Simulation summary

GaAl6BAs8 (P-42m) by mBJ → direction-averaged hole mass mh (harmonic mean) 0.278 m0